Calculated properties

S impurity at the Σ9 (114)[1-10] symmetric tilt grain boundary in face-centered cubic Cu, solute in place of a boundary-plane Cu atom, 1 per 1.08 nm² by DFT (r2SCAN) (remark: this method missed its lab check) => ΔE_seg (bulk Cu substitutional reference, negative = exothermic segregation) -0.29 eV